Computed values

| Compound | Symmetry | Theory | Remark | Result | measured |
|---|---|---|---|---|---|
| Au-Zr compound AuZr₂ | I4/mmm | DFT-LDA | - | formation energy -0.45 eV atom⁻¹ | - |
| potassium cadmium antimonide KCdSb | P4/nmm | DFT (r2SCAN) | - | volume per atom 32.2 Å3/atom | - |
| Cd₃S₂Se | Cm | SCAN | doubtful: it includes the strain energy of another functional's geometry | formation energy -0.74 eV atom⁻¹ | - |
| C14 SrMg₂ | P6₃/mmc | PET-OMat-S (machine-learned potential) | - | formation energy -0.10 eV atom⁻¹ | formation enthalpy -21.3 kJ/mol (MgZn2 type (C14), 298 K) |